First-principles data

PbGeSe2Te, sheet, with the lattice vectors of PbSnSe2Te; DFT-LDA (remark: doubtful: the average over energy may be far from the value at the Fermi level itself, and can even change the other way); electronic density of states near the Fermi level (within about 0.2 eV): 0.675 states/eV per atom